First-principles data

According to hybrid DFT (HSE06), ordered TlAuSe1.5S0.5 (#38) (+1.2% uniaxial strain along [010]) (remark: doubtful) has a calculated band-gap energy of 0.44 eV.
At the HISS level, CaCu2 (#74) shows a calculated band-gap energy of 0.00 eV.
At the vdW-DF3-opt2 level, Hf5Ni3 (#123) shows a calculated band-gap energy of 0.00 eV.
According to TASK, MgAl2TiO6 (R3) (-1.2% uniaxial strain along [0001]) has a calculated band-gap energy of 4.44 eV.
At the LAK level, ZrPd3Au2 (#65) (+1% biaxial strain in the (001) plane) shows a calculated band-gap energy of 0.00 eV.
At the M06-HF level, Li2YInSeS3 (#6) shows a calculated band-gap energy of 6.76 eV.
At the hybrid DFT (HSE06) level, AuIn2SnBi (#156) shows a calculated band-gap energy of 0.00 eV.
According to hybrid DFT (HSE06), rocksaline MgMoN2 (+1.6% uniaxial strain along [11-20], other dimensions held) has a calculated band-gap energy of 1.13 eV.